* Hf2 S6 Zr1 (space group P-3m1), +1.5% uniaxial strain along [1-100], other dimensions held: PBE+D3(BJ) lowest q = 0 optical phonon frequency ν_opt (minus sign if imaginary) 21.00 cm⁻¹, ε_∞ (isotropic average) 9.137, n_∞ (orientational average) 3.023
* Co2Ni2Cu4Al7 (space group P3m1): EAM (force field) mean atomic volume 15.1 A^3/atom
* manganese dichloride (space group C2/m), -2.4% biaxial strain in the (001) plane: rVV10 cell length a 6.229 angstrom, unit-cell edge length b 3.605 angstrom, c-axis length 6.244 angstrom, ρ 3.162 g/cm3, avg. NN distance r_NN 2.529 angstrom, smallest first-neighbour distance of chlorine 2.529 angstrom; vs experimental value: unstrained MnCl2 (R-3m): density = 2.93 g/cm³
* Nb2AlC MAX phase: DFT-PBEsol mean atomic volume 14.4 A^3/atom
* lead monoxide, isolated sheet, +1.2% uniaxial strain in its plane, at right angles to a shortest lattice vector: DFT-PBE ionization potential 4.69 eV
* Al3 Pt2 (space group R-3m): DFT-PBE mean atomic volume 15.8 A^3/atom
* TiAgCoAl (space group Pmmm): PET-OMat-S (machine-learned potential) mean atomic volume 14.8 A^3/atom
* BaSrHfSnO6 (space group Pmmm), +1.6% uniaxial strain along [010]: DFT-PBEsol electron effective mass m* 0.34 m0
* wurtzite SiGe (space group P63mc), +2.4% biaxial strain in the (10-10) plane: DFT-PBE lowest q = 0 optical phonon frequency ν_opt (minus sign if imaginary) 75.91 cm⁻¹
* Co2Cu3 (space group R-3m): DFT-PBE mean atomic volume 11.5 A^3/atom
* Al1 As3 Ga1 In1 (space group Imm2): PW91 mean atomic volume 25.4 A^3/atom
* TiNbN2 (space group P2/m): PET-OMat-S (machine-learned potential) (remark: without LO-TO splitting) highest phonon wavenumber at q = 0 (without LO–TO splitting) 572 cm⁻¹